Computed values

crystal, space group, functional, calculated E_gap with SO coupling [eV]
Hf3TiPd2, P4mm, r2SCAN meta-GGA, 0.00